* aqueous cleavage of the Si-O bond of Si(C2H5)(OH)2-OSiH3 (a cluster model of a low-k film or a silane's monolayer) by water (helped by H3PO4), 3 additional explicit H₂O, etchant at 1 mol L⁻¹, associative reaction path: PBE0-D3(BJ)/SMD//B3LYP-D4 (remark: this method missed its lab check) Gibbs energy barrier at 25 °C (largest rise from the reactants or any minimum reached first) 95.1 kJ/mol, log10 of the Eyring rate per bond in s⁻¹ (25 °C, 1 mol/L of etchant) -3.9
* reaction La(SH)(g) + e⁻ → La⁺(g) + SH(g) + 2e⁻: CCSD(T)//ωB97X-D3(BJ) (remark: not checked against measurements; an atom's spin-orbit lowering may be too small) thermochemical threshold energy at 0 K 9.41 eV